Calculated properties

NbSn4S8Se2 (space group P3m1) / MACE-MPA-0 (machine-learned potential) (remark: doubtful: it includes the strain energy of another functional's geometry) / ΔH_f: -0.46 eV per atom
ordered Hf0.5Zr0.5Co2 (space group P-3m1) / r²SCAN / ΔH_f: -0.25 eV per atom
W3BC3 (space group Imm2) / BEEF-vdW / ΔH_f: 0.75 eV per atom
TaCo3 (space group R-3m) / N12 (remark: doubtful: it includes the strain energy of another functional's geometry) / ΔH_f: -0.28 eV per atom
AlInSe3 (space group R3m) / r2SCAN+D3(BJ) / ΔH_f: -0.79 eV per atom
V2NiAs (space group P21/m) / GGA-PBEsol / ΔH_f: -0.30 eV per atom
C20H10F8O4 (space group P-1) / SevenNet-l3i5+D3(BJ) (machine-learned potential) / ΔH_f: -0.55 eV per atom
CaNiAl4Ge2 (space group R-3m) / GGA-PBEsol / ΔH_f: -0.42 eV per atom
Hg3Pb4S3Se4 (space group R3m) / DFT-LDA (remark: doubtful: it includes the strain energy of another functional's geometry) / ΔH_f: -0.47 eV per atom
ordered Lu2Sn1.5Ge0.5O7 (space group R-3m) / GGA-PBEsol / ΔH_f: -2.66 eV per atom
Zr3S4Te2 (space group C2/m) / rVV10 / ΔH_f: -1.39 eV per atom
ordered ZnGa1.5Al0.5In (space group Immm) / vdW-DF-cx (remark: doubtful: it includes the strain energy of another functional's geometry) / ΔH_f: 0.09 eV per atom
RhNiAl2 (space group Fm-3m) / DFT-LDA / ΔH_f: -0.83 eV per atom
ordered In0.75Ga0.25Te0.5Se0.5 (space group R3m) / PET-OMat-S+D3(BJ) (machine-learned potential) / ΔH_f: -0.36 eV per atom
C18H12As4 (space group P-1) / r2SCAN+D4+SOC (remark: doubtful: it includes the strain energy of another functional's geometry) / ΔH_f: 0.21 eV per atom
ordered Sn0.5Ge0.3Si0.2 (space group Imm2) / MS0 (remark: doubtful: it includes the strain energy of another functional's geometry) / ΔH_f: 0.14 eV per atom